Relaxed structures from a DFT study of Si on Zn's site in MgZn7Se8 (F-43m)

They can include metastable forms and reference structures, such as a clean host or a free molecule. Learned potentials proposed many of the starting structures, and made any amorphous part.

A periodic cell (Mg8Se64SiZn55, charge +1, atomic moments summing to 0.7 μB), relaxed in r2SCAN:
128
Lattice="-11.4043 0 11.4043 0 11.4043 11.4043 -11.4043 11.4043 0" pbc="T T T"
Si -0.035 2.815 2.834
Zn -8.555 5.703 2.854
Zn -2.886 5.748 2.892
Zn -5.704 8.556 2.863
Zn -8.513 11.361 2.901
Se -4.287 4.277 4.279
Se -7.126 7.123 4.278
Se -9.97 9.956 4.288
Se -12.855 12.796 4.341
Zn -8.553 2.857 5.7
Zn -5.709 5.717 5.715
Mg -0.02 5.702 5.706
Zn -8.53 8.535 5.724
Zn -2.864 8.563 5.721
Mg -5.69 11.392 5.716
Zn -8.53 14.204 5.734
Zn -2.895 2.893 5.754
Zn -11.359 11.356 5.754
Se -7.127 4.277 7.125
Se -4.277 7.125 7.136
Se -12.833 9.966 7.139
Se -9.944 7.156 7.159
Se -7.147 9.934 7.17
Se -9.97 12.818 7.154
Se -15.661 12.86 7.169
Se -12.86 15.652 7.177
Zn -8.536 5.718 8.54
Zn -5.705 14.245 8.548
Zn -5.704 2.867 8.554
Zn -2.858 5.717 8.565
Zn -5.697 8.545 8.563
Zn -11.387 8.554 8.551
Zn -0.01 8.553 8.551
Zn -14.254 11.414 8.555
Zn -8.525 11.384 8.571
Zn -2.861 11.396 8.556
Zn -11.405 14.258 8.574
Zn -8.564 17.114 8.557
Se -7.153 7.155 9.95
Se -9.94 9.945 9.946
Se -15.645 15.649 9.946
Se -9.977 4.283 9.957
Se -12.834 7.135 9.97
Se -15.684 9.981 9.977
Se -4.276 9.97 9.981
Se -18.535 12.831 9.975
Se -7.123 12.828 9.983
Se -12.862 12.861 9.95
Se -9.977 15.68 9.984
Se -12.83 18.534 9.982
Zn -8.512 2.91 11.357
Zn -11.362 5.751 11.36
Zn -14.257 8.562 11.406
Zn -8.53 8.569 11.388
Zn -2.855 8.552 11.399
Zn -17.105 11.413 11.405
Mg -11.402 11.401 11.408
Zn -5.702 11.396 11.392
Mg -0.007 11.394 11.398
Zn -2.867 14.23 11.383
Zn -14.253 14.264 11.402
Zn -8.554 14.254 11.407
Mg -17.095 17.107 11.404
Zn -11.409 17.11 11.405
Mg -5.707 17.103 11.401
Zn -8.56 19.955 11.4
Se -12.832 4.323 12.814
Se -9.976 7.153 12.823
Se -18.533 9.974 12.828
Se -7.123 9.983 12.828
Se -15.675 12.828 12.831
Se -4.277 12.829 12.833
Se -12.83 15.681 12.831
Se -9.978 18.53 12.832
Se -15.655 7.164 12.86
Se -12.867 9.945 12.866
Se -21.314 12.884 12.874
Se -9.946 12.863 12.863
Se -18.549 15.644 12.87
Se -7.164 15.647 12.864
Se -15.644 18.565 12.86
Se -12.858 21.347 12.865
Zn -8.53 5.736 14.2
Zn -5.705 8.549 14.238
Zn -2.882 11.371 14.234
Zn -11.413 8.571 14.265
Zn -14.257 11.404 14.264
Zn -8.553 11.41 14.251
Zn -17.081 14.251 14.264
Zn -11.404 14.258 14.254
Zn -5.718 14.256 14.255
Zn -14.252 17.113 14.25
Zn -11.405 19.944 14.256
Se -7.163 12.863 15.648
Se -21.378 15.595 15.589
Se -9.945 15.645 15.646
Se -12.86 18.562 15.649
Se -15.658 21.339 15.647
Se -12.866 7.173 15.661
Se -15.648 9.941 15.653
Se -9.979 9.983 15.682
Se -12.831 12.83 15.682
Se -18.551 12.858 15.655
Se -15.674 15.681 15.684
Se -18.546 18.525 15.676
Zn -8.564 8.558 17.107
Zn -11.412 11.406 17.109
Mg -5.709 11.401 17.106
Zn -14.256 14.251 17.11
Zn -17.106 17.107 17.099
Mg -11.403 17.099 17.106
Zn -14.252 19.956 17.1
Se -12.835 9.979 18.539
Se -9.98 12.83 18.531
Se -18.544 15.679 18.526
Se -15.685 18.531 18.528
Se -15.646 12.858 18.57
Se -12.865 15.644 18.566
Se -21.358 18.556 18.556
Se -18.573 21.347 18.565
Zn -11.413 14.248 19.946
Zn -8.56 11.407 19.953
Zn -14.255 17.107 19.95
Zn -17.111 19.96 19.956
Se -15.648 15.643 21.347
Se -18.569 18.564 21.348
Se -21.353 21.348 21.35
Se -12.861 12.856 21.351

A periodic cell (Mg4Se32SiZn27), relaxed in r2SCAN:
64
Lattice="0 11.4043 0 -11.4043 0 0 0 0 11.4043" pbc="T T T"
Mg -5.705 5.703 -0.001
Zn -8.582 8.519 0.012
Se -1.735 4.463 1.242
Se -9.837 1.323 1.445
Se -4.301 1.427 1.41
Se -10.001 7.086 1.434
Se -4.3 7.238 1.429
Se -7.13 9.953 1.405
Se -7.168 4.24 1.463
Se -1.455 9.94 1.455
Si -11.328 3.012 2.688
Zn -2.831 0.028 2.824
Zn -2.966 5.794 2.849
Zn -0.015 8.528 2.848
Zn -5.724 2.839 2.861
Zn -8.533 5.707 2.879
Zn -5.717 8.589 2.851
Zn -8.5 11.317 2.894
Se -1.36 1.475 4.227
Se -1.469 7.144 4.241
Se -4.22 9.972 4.22
Se -7.157 1.436 4.265
Se -4.301 4.291 4.275
Se -7.119 7.154 4.279
Se -9.979 9.943 4.286
Se -9.838 4.256 4.376
Zn -11.37 0.017 5.686
Zn -2.831 2.878 5.675
Mg -11.401 5.714 5.722
Zn -5.724 5.713 5.712
Zn -8.55 8.533 5.73
Zn -2.844 8.573 5.682
Mg -5.673 11.396 5.71
Zn -8.5 2.808 5.787
Se -4.22 1.481 7.134
Se -4.283 7.16 7.103
Se -1.418 10.012 7.094
Se -9.978 1.416 7.163
Se -1.454 4.247 7.166
Se -7.13 4.297 7.152
Se -9.945 7.161 7.18
Se -7.154 9.947 7.158
Zn -2.844 0.019 8.534
Zn -5.718 2.85 8.517
Zn -2.865 5.729 8.524
Zn -0.002 8.586 8.52
Zn -0.014 2.852 8.579
Zn -8.583 5.689 8.588
Zn -5.719 8.546 8.561
Zn -8.549 11.375 8.573
Se -4.301 4.274 9.866
Se -7.179 7.157 9.95
Se -1.443 7.184 9.921
Se -9.945 9.926 9.944
Se -4.282 10.003 9.948
Se -7.119 1.422 9.953
Se -1.47 1.462 9.963
Se -10.002 4.268 10.021
Zn -2.965 2.858 11.313
Zn -8.532 2.822 11.401
Zn -0.08 5.735 11.373
Zn -2.864 8.581 11.378
Mg -11.401 11.384 11.391
Zn -5.723 11.394 11.395

A periodic cell (Mg4Se32SiZn27, charge +2), relaxed in HSE06:
64
Lattice="0 11.4043 0 -11.4043 0 0 0 0 11.4043" pbc="T T T"
Se -4.301 1.418 1.421
Se -7.155 4.241 1.445
Se -9.993 7.146 1.414
Se -1.452 9.935 1.434
Se -7.155 9.989 1.424
Se -10.046 1.536 1.533
Se -1.343 4.181 1.504
Se -4.237 7.132 1.454
Zn -5.71 2.846 2.841
Si -0.013 2.845 2.846
Zn -8.536 5.739 2.763
Zn -5.712 8.544 2.844
Zn -0.024 8.548 2.84
Zn -2.892 11.353 2.761
Zn -2.894 5.732 2.933
Zn -8.535 11.348 2.929
Se -7.158 1.453 4.233
Se -1.344 1.505 4.179
Se -10.044 4.156 4.153
Se -1.456 7.165 4.247
Se -4.239 9.959 4.234
Se -4.298 4.266 4.269
Se -7.158 7.105 4.264
Se -9.999 9.953 4.269
Zn -8.534 2.757 5.746
Zn -2.893 2.923 5.736
Zn -5.721 5.701 5.705
Mg -0.046 5.712 5.704
Zn -8.557 8.543 5.712
Zn -2.872 8.549 5.705
Zn -11.343 11.354 5.738
Mg -5.699 11.395 5.695
Se -9.998 1.416 7.144
Se -4.24 1.451 7.134
Se -7.156 4.264 7.105
Se -9.961 7.138 7.137
Se -4.284 7.12 7.122
Se -7.161 9.949 7.145
Se -1.438 9.984 7.108
Se -1.455 4.251 7.157
Zn -0.025 2.845 8.548
Zn -8.557 5.708 8.542
Zn -5.716 8.547 8.544
Zn -0.014 8.54 8.548
Zn -2.87 11.385 8.546
Zn -5.711 2.841 8.551
Zn -2.869 5.698 8.554
Zn -8.556 11.377 8.555
Se -1.454 1.439 9.93
Se -7.166 7.152 9.941
Se -7.157 1.422 9.988
Se -4.236 4.232 9.961
Se -9.994 4.269 9.951
Se -1.433 7.105 9.989
Se -9.966 9.952 9.952
Se -4.284 9.969 9.971
Zn -2.892 2.755 11.361
Zn -8.536 2.922 11.355
Zn -11.34 5.728 11.364
Mg -5.699 5.705 11.386
Zn -2.868 8.541 11.392
Zn -8.556 8.557 11.38
Zn -5.719 11.383 11.388
Mg -0.042 11.386 11.38

A periodic cell (Mg4Se32SiZn27), relaxed in HSE06:
64
Lattice="0 11.4043 0 -11.4043 0 0 0 0 11.4043" pbc="T T T"
Zn -5.711 0.004 0.007
Mg -0.01 0.025 0.013
Zn -8.535 2.909 0.006
Zn -11.348 5.709 0.007
Mg -5.697 5.711 0.006
Zn -2.842 8.548 0.008
Zn -8.568 8.557 0.02
Se -4.28 1.431 1.43
Se -7.132 9.989 1.439
Se -9.914 1.498 1.524
Se -7.153 4.28 1.475
Se -1.434 4.282 1.452
Se -9.949 7.114 1.455
Se -4.23 7.148 1.463
Se -1.439 9.925 1.465
Si -0.861 1.975 1.963
Zn -5.729 2.84 2.842
Zn -2.866 5.731 2.928
Zn -5.708 8.541 2.853
Zn 0 8.517 2.855
Zn -8.516 11.394 2.928
Zn -2.873 11.365 2.861
Zn -8.603 5.631 2.964
Se -10.047 4.125 4.134
Se -7.152 1.481 4.286
Se -1.389 1.47 4.268
Se -4.301 4.284 4.279
Se -7.123 7.136 4.282
Se -1.426 7.144 4.292
Se -4.258 9.935 4.263
Se -9.965 9.956 4.282
Zn -8.607 2.961 5.645
Mg -11.287 5.649 5.642
Mg -5.694 0.008 5.705
Zn -2.858 2.927 5.72
Zn -5.711 5.723 5.728
Zn -8.532 8.545 5.734
Zn -2.838 8.551 5.711
Zn -11.333 11.401 5.72
Se -9.945 1.454 7.12
Se -4.228 1.468 7.139
Se -7.126 4.285 7.14
Se -1.422 4.293 7.136
Se -4.265 7.144 7.142
Se -1.414 9.999 7.113
Se -9.952 7.166 7.173
Se -7.144 9.966 7.172
Zn -2.847 0.008 8.543
Zn -5.714 2.849 8.543
Zn -0.003 2.853 8.52
Zn -2.833 5.71 8.548
Zn -8.561 0.008 8.562
Zn -8.538 5.723 8.562
Zn -11.403 8.561 8.564
Zn -5.695 8.567 8.572
Se -1.452 1.472 9.919
Se -4.266 4.271 9.924
Se -7.139 1.438 9.991
Se -9.974 4.278 9.962
Se -1.411 7.116 9.996
Se -7.151 7.176 9.967
Se -9.958 9.963 9.965
Se -4.263 9.991 9.989
Zn -2.895 2.859 11.357

A periodic cell (Mg4Se32SiZn27, charge +1, net moment 1 μB), relaxed in HSE06 with forces of up to 0.10 eV/Å left:
64
Lattice="0 11.4043 0 -11.4043 0 0 0 0 11.4043" pbc="T T T"
Se -4.294 1.423 1.419
Se -1.519 4.304 1.391
Se -10.002 7.106 1.424
Se -4.272 7.174 1.442
Se -1.454 9.936 1.446
Se -7.147 9.968 1.413
Se -9.953 1.446 1.514
Se -7.166 4.239 1.455
Zn -5.718 2.837 2.849
Si -11.401 2.887 2.806
Zn -8.547 5.71 2.822
Zn -0.019 8.535 2.849
Zn -5.718 8.56 2.845
Zn -2.863 11.388 2.796
Zn -2.92 5.737 2.87
Zn -8.524 11.339 2.904
Se -7.161 1.443 4.248
Se -1.355 1.474 4.216
Se -9.952 4.176 4.245
Se -1.467 7.142 4.239
Se -4.233 9.96 4.23
Se -4.299 4.269 4.268
Se -7.141 7.119 4.266
Se -9.987 9.949 4.279
Zn -2.864 2.896 5.705
Zn -5.723 5.694 5.702
Mg -0.018 5.7 5.701
Zn -8.555 8.532 5.715
Zn -2.865 8.545 5.696
Zn -11.36 11.378 5.717
Mg -5.692 11.395 5.701
Zn -8.524 2.786 5.756
Se -9.99 1.414 7.145
Se -4.23 1.462 7.135
Se -7.144 4.271 7.127
Se -4.292 7.124 7.112
Se -7.162 9.944 7.147
Se -1.434 9.989 7.103
Se -1.453 4.244 7.158
Se -9.962 7.142 7.152
Zn -5.717 2.839 8.536
Zn -2.869 5.702 8.54
Zn -5.722 8.539 8.548
Zn -0.013 8.557 8.536
Zn -2.864 11.393 8.547
Zn -0.022 2.839 8.56
Zn -8.573 5.692 8.559
Zn -8.554 11.381 8.559
Se -1.47 1.447 9.949
Se -4.273 4.245 9.919
Se -7.175 7.147 9.946
Se -9.959 9.945 9.949
Se -7.146 1.424 9.978
Se -10 4.268 9.982
Se -1.439 7.134 9.957
Se -4.294 9.977 9.968
Zn -2.916 2.824 11.357
Zn -8.548 2.874 11.386
Mg -5.709 5.699 11.394
Zn -0.019 5.716 11.378
Zn -8.575 8.532 11.398
Zn -2.868 8.553 11.387
Zn -5.721 11.392 11.398
Mg -0.018 11.392 11.393

A periodic cell (Mg4Se32SiZn27, charge +2), relaxed in DD-RSH-CAM:
64
Lattice="0 11.4043 0 -11.4043 0 0 0 0 11.4043" pbc="T T T"
Se -4.302 1.418 1.422
Se -7.151 4.247 1.441
Se -9.991 7.142 1.417
Se -1.45 9.939 1.432
Se -7.158 9.988 1.423
Se -10.051 1.542 1.54
Se -1.34 4.177 1.513
Se -4.239 7.127 1.45
Zn -5.713 2.847 2.84
Si -0.017 2.843 2.844
Zn -8.535 5.735 2.767
Zn -5.713 8.542 2.843
Zn -0.022 8.547 2.841
Zn -2.889 11.359 2.766
Zn -2.892 5.729 2.929
Zn -8.534 11.351 2.926
Se -10.053 4.147 4.146
Se -7.155 1.45 4.239
Se -1.34 1.513 4.176
Se -1.453 7.161 4.25
Se -4.242 9.962 4.237
Se -4.302 4.265 4.269
Se -7.158 7.104 4.265
Se -9.996 9.951 4.271
Zn -8.535 2.763 5.742
Zn -2.891 2.922 5.734
Zn -5.722 5.701 5.706
Mg -0.044 5.71 5.701
Zn -8.554 8.54 5.713
Zn -2.873 8.547 5.707
Zn -11.344 11.359 5.733
Mg -5.7 11.396 5.695
Se -9.996 1.417 7.141
Se -4.242 1.449 7.131
Se -7.157 4.264 7.105
Se -9.967 7.132 7.132
Se -4.29 7.118 7.121
Se -7.156 9.953 7.139
Se -1.436 9.985 7.106
Se -1.449 4.255 7.153
Zn -0.022 2.846 8.547
Zn -8.555 5.709 8.541
Zn -5.717 8.546 8.543
Zn -0.014 8.54 8.549
Zn -2.872 11.383 8.546
Zn -5.713 2.842 8.551
Zn -2.87 5.7 8.55
Zn -8.554 11.378 8.552
Se -1.453 1.437 9.932
Se -7.16 7.146 9.946
Se -7.159 1.421 9.989
Se -4.239 4.236 9.965
Se -9.991 4.27 9.951
Se -1.434 7.1 9.99
Se -9.968 9.959 9.958
Se -4.29 9.969 9.972
Zn -2.89 2.76 11.366
Zn -8.535 2.921 11.358
Zn -11.341 5.725 11.367
Mg -5.699 5.706 11.386
Zn -2.868 8.541 11.389
Zn -8.554 8.553 11.381
Zn -5.721 11.385 11.389
Mg -0.042 11.39 11.382

A periodic cell (Mg4Se32SiZn27), relaxed in DD-RSH-CAM:
64
Lattice="0 11.4043 0 -11.4043 0 0 0 0 11.4043" pbc="T T T"
Zn -5.709 0.002 0.006
Mg -0.015 0.03 0.019
Zn -8.536 2.913 0.006
Zn -11.345 5.709 0.009
Mg -5.697 5.716 0.006
Zn -2.842 8.546 0.007
Zn -8.568 8.562 0.019
Se -4.287 1.433 1.431
Se -7.135 9.994 1.441
Se -9.927 1.503 1.526
Se -7.146 4.287 1.468
Se -1.413 4.268 1.463
Se -9.945 7.112 1.454
Se -4.23 7.143 1.466
Se -1.434 9.923 1.464
Si -0.86 1.97 1.96
Zn -5.731 2.843 2.843
Zn -2.857 5.724 2.931
Zn -11.401 8.514 2.853
Zn -5.716 8.537 2.854
Zn -8.52 11.397 2.932
Zn -2.87 11.369 2.858
Zn -8.608 5.627 2.96
Se -10.062 4.132 4.14
Se -7.144 1.474 4.293
Se -1.375 1.48 4.257
Se -4.304 4.283 4.281
Se -7.133 7.124 4.287
Se -1.423 7.146 4.295
Se -4.261 9.936 4.263
Se -9.97 9.954 4.282
Zn -8.613 2.955 5.64
Mg -11.293 5.651 5.643
Zn -11.331 0.002 5.715
Mg -5.692 0.008 5.709
Zn -2.85 2.929 5.714
Zn -5.71 5.723 5.729
Zn -8.532 8.548 5.732
Zn -2.837 8.553 5.714
Se -9.943 1.45 7.121
Se -4.229 1.47 7.136
Se -7.138 4.289 7.127
Se -1.418 4.296 7.136
Se -4.266 7.144 7.144
Se -1.408 10.001 7.113
Se -9.95 7.155 7.161
Se -7.142 9.972 7.17
Zn -2.846 0.006 8.54
Zn -5.721 2.851 8.537
Zn -0.001 2.852 8.517
Zn -2.833 5.71 8.549
Zn -8.561 0.009 8.566
Zn -8.539 5.722 8.562
Zn -11.401 8.556 8.559
Zn -5.696 8.567 8.57
Se -1.448 1.469 9.918
Se -4.27 4.269 9.928
Se -7.137 1.437 9.996
Se -9.978 4.276 9.964
Se -1.411 7.116 9.997
Se -7.15 7.175 9.972
Se -9.968 9.97 9.971
Se -4.261 9.99 9.987
Zn -2.889 2.857 11.361

A periodic cell (Mg4Se32SiZn27, charge +1, net moment 1 μB), relaxed in DD-RSH-CAM:
64
Lattice="0 11.4043 0 -11.4043 0 0 0 0 11.4043" pbc="T T T"
Se -4.3 1.418 1.418
Se -7.158 4.243 1.448
Se -1.523 4.295 1.394
Se -10.002 7.11 1.424
Se -4.277 7.167 1.433
Se -1.448 9.94 1.438
Se -7.147 9.968 1.413
Se -9.966 1.434 1.51
Zn -5.716 2.838 2.849
Si -11.391 2.897 2.794
Zn -8.55 5.706 2.82
Zn -0.021 8.534 2.847
Zn -5.716 8.559 2.846
Zn -2.861 11.39 2.794
Zn -2.923 5.741 2.871
Zn -8.523 11.336 2.906
Se -1.343 1.489 4.201
Se -1.463 7.138 4.247
Se -4.236 9.966 4.236
Se -7.151 1.435 4.254
Se -9.965 4.18 4.257
Se -4.3 4.27 4.27
Se -7.145 7.115 4.267
Se -9.991 9.944 4.278
Zn -2.863 2.895 5.704
Zn -5.721 5.698 5.705
Mg -0.02 5.705 5.707
Zn -8.553 8.535 5.716
Zn -2.865 8.546 5.697
Zn -11.362 11.379 5.715
Mg -5.691 11.392 5.702
Zn -8.522 2.784 5.758
Se -9.991 1.411 7.149
Se -4.236 1.452 7.128
Se -7.146 4.275 7.127
Se -9.963 7.137 7.147
Se -4.29 7.128 7.115
Se -7.154 9.951 7.144
Se -1.436 9.989 7.103
Se -1.448 4.251 7.153
Zn -5.715 2.841 8.535
Zn -2.869 5.705 8.54
Zn -5.719 8.541 8.549
Zn -0.012 8.556 8.536
Zn -2.863 11.394 8.548
Zn -0.021 2.84 8.56
Zn -8.573 5.692 8.562
Zn -8.553 11.378 8.561
Se -4.277 4.256 9.927
Se -7.17 7.144 9.948
Se -7.145 1.422 9.979
Se -1.463 1.441 9.956
Se -10.004 4.265 9.984
Se -1.442 7.133 9.96
Se -9.965 9.946 9.956
Se -4.291 9.977 9.964
Zn -2.922 2.818 11.353
Zn -8.55 2.871 11.388
Mg -5.712 5.702 11.392
Zn -0.019 5.716 11.38
Zn -8.572 8.532 11.398
Zn -2.869 8.554 11.387
Zn -5.72 11.387 11.394
Mg -0.019 11.387 11.389
